Computed values

Mg2CoCuN2 [Pmmm] was studied in PET-OMat-S (machine-learned potential), where its compression modulus equals 119 GPa.
Within optB86b-vdW, Fe6SiN2 [P-31m] (at 15 GPa) is found to have a total magnetic moment per atom of 0.81 Bohr magnetons per atom.